PBEsol run on Cd2NF in R-3m, (11-20) surface, 6.9 Å film finished: work function = 4.6 eV
PBEsol run on Fe3Sn in Fm-3m, neutral iron-site vacancy (next to 4 Fe and 4 Sn), 32-atom simulation cell finished: mean outward shift of the defect site's first shell of neighbours = -0.083 Å, largest shift of a host atom = 0.210 Å
PBEsol run on La2H5 in I41/amd, fluorine replacing hydrogen (14-fold site), doped with 5% fluorine finished: density of states within about 0.4 eV of the Fermi level = 0.177 states/eV per atom
PET-OMat-S (machine-learned potential) run on thallium metavanadate in R-3 finished: shear modulus (Hill average) = 4.97 GPa, Young's modulus (Hill average) = 12.59 GPa, elastic constant C11 = 19.73 GPa, elastic constant C12 = -2.65 GPa, elastic constant C13 = 6.21 GPa, elastic constant C33 = 28.61 GPa
SevenNet-0 (machine-learned potential) run on PbSnSTe in Cm finished: highest zone-centre vibration of the computed cell = 154.3 cm⁻¹
WC run on HfZr3CN3 in P3m1 finished: density of states within about 0.4 eV of the Fermi level = 0.263 states/eV per atom
r²SCAN run on Li3AgPd2H4 in Amm2 finished: volume = 10 Å³ per atom
LDA run on MgHgSeTe in R3m, thallium replacing mercury, doped with 14.3% thallium (remark: doubtful) finished: net spin moment of the cell = 0.000 μB, largest spin moment on one atom = 0.000 μB
HSE06@PBE run on GaNO4 in I-4, (100) surface, 9.1 Å thick layer finished: electron affinity = 4.0 eV
PBEsol run on γ-cuprous bromide in F-43m, manganese replacing copper, 1-in-16 replacement (remark: doubtful: the moment doesn't fit the electron count, so bands are partly filled on this k-mesh) finished: net spin moment of the cell = 4.741 μB, largest spin moment on one atom = 3.910 μB
PBE run on WRuN in P4/nmm finished: energy of formation = 0.0 eV per atom
PBEsol run on YScF6 in Fm-3m finished: bulk modulus = 87 GPa
SCAN run on GaAl4P4As in R3m, (11-20) surface, 5.8 Å thick layer finished: ionization potential = 5.7 eV
MS2 run on Li2TaNbO6 in R3 finished: hole mass (harmonic mean over directions) = 1.917 m_e
LDA run on Hg2AsI in R3m, (11-20) surface, 4.4 Å thick layer finished: ionization potential = 5.8 eV
LDA run on TiIrO4 in Cmmm, N substituting for O (next to 2 Ir and 1 Ti), 12.5% N finished: density of states within about 0.4 eV of the Fermi level = 0.288 states/eV per atom
PBE+D3(BJ) run on BiAsSe2Te in R3m, sheet, 2 layers finished: cleavage energy = 0.4 J/m²
PET-MAD-S 1.6 (machine-learned potential) run on Mg3Cu5 in Amm2 finished: lowest optical phonon at the zone centre (negative if imaginary) = 96.47 cm⁻¹
rev-vdW-DF2 run on Cd5S2Se2Te in Imm2, (100) surface, 6.4 Å thick layer finished: ionization potential = 5.7 eV
PBE+D3(BJ) run on ZrTi2SnS8 in Pm, nanosheet, 1L nanosheet finished: electron affinity = 5.8 eV
LDA run on InAl2N2As in I-4m2, zinc replacing indium, 1-in-5 replacement finished: density of states within about 0.4 eV of the Fermi level = 0.178 states/eV per atom
PBEsol run on Nb6CN2 in P-3m1, neutral carbon-site vacancy, 36-atom simulation cell finished: mean outward shift of the defect site's first shell of neighbours = 0.028 Å, largest shift of a host atom = 0.029 Å
LDA run on iron(II) selenide, arsenic replacing selenium in a sheet, doped with 25% arsenic (remark: doubtful) finished: work function = 4.5 eV
r²SCAN run on PbSn4Se5 in I4/mmm, (110) surface, 9.0 Å thick layer finished: theoretical band gap = 0.5 eV